First-principles data

Crystal & Symmetry & System & Functional & Remark & Substitutional energy [eV] \\
\hline
InAl$_3$P$_4$ & P$\bar{4}$m2, #115 & lead substitutional on indium, 1/4 substitution & DFT (LDA) & doubtful: it includes the strain energy of another functional's geometry & 1.60 \\
RbGaPH & P3m1, #156 & cesium substitutional on rubidium, 1/9 substitution & hybrid DFT (HSE06) & doubtful: it includes the strain energy of another functional's geometry & 0.12 \\
Cr4BiSe8 & R-3m & Fe substituting for Cr (site 1 of 2), 1 in 8 & DFT (PBEsol) & - & 0.77 \\
Ag$_2$ZnSiTe$_4$ & I$\bar{4}$2m, #121 & antimony substitutional on silicon, 1/5 substitution & DFT (LDA) & doubtful: it includes the strain energy of another functional's geometry & 0.65 \\
VIr$_6$Rh & P4/mmm, #123 & tantalum substitutional on vanadium, 1/4 substitution & r2SCAN+SOC & doubtful: it includes the strain energy of another functional's geometry & -0.46 \\
Pt$_5$Al & C2/m, #12 & zinc substitutional on platinum (site 2 of 3), 1/30 substitution & DFT (r2SCAN) & - & -0.91 \\
LaCuSe2 & P21/c & Sb substituting for Se (3-fold site), 1 in 16 & vdW-DF3-opt2 & doubtful: it includes the strain energy of another functional's geometry & 1.98 \\
Y3Sc5S8 & R-3m & Bi substituting for Sc (site 1 of 3), 1 in 10 & AM05 & doubtful: it includes the strain energy of another functional's geometry & 4.29 \\
Sr$_2$CrN$_3$ & P$\bar{1}$, #2 & barium substitutional on strontium (site 1 of 2), 1/12 substitution & optPBE-vdW & doubtful: it includes the strain energy of another functional's geometry & 0.38 \\
chalcopyrite cadmium germanium arsenide & - & silicon substitutional on arsenic, 1/16 substitution & PET-OMat-S (machine-learned potential) & - & 0.87 \\
MgZnS$_2$ & P$\bar{4}$m2, #115 & bromine substitutional on sulfur, (001)-oriented, in-plane biaxial strain of +1.5%, 1 of 16 sites doped & DFT (PBEsol) & - & 1.66 \\
Sn$_3$Ge$_8$Si$_3$ & Cm, #8 & indium substitutional on germanium (site 5 of 8), 1/16 substitution & hybrid DFT (HSE06) & - & 0.53 \\